First-principles data

r2SCAN+D3(BJ) run on C₇H₄BrNS in P2₁ (remark: doubtful) finished: hole conductivity effective mass (directional harmonic mean) = 3.999 m0
GLLB-SC run on HfZr2S6 in C2/m finished: hole conductivity effective mass (directional harmonic mean) = 0.875 m0
GGA-PBEsol run on KAlTe2 in P42/m, +1.5% biaxial strain in the (001) plane finished: hole conductivity effective mass (directional harmonic mean) = 0.871 m0, ΔE vs. the undeformed cell = 0.335 meV per atom, mean in-plane normal stress in the tension-positive convention = 0.177 GPa
HSE06 hybrid DFT run on Rb₂AgRhF₆ in Fm3̄m (remark: doubtful) finished: hole conductivity effective mass (directional harmonic mean) = 6.069 m0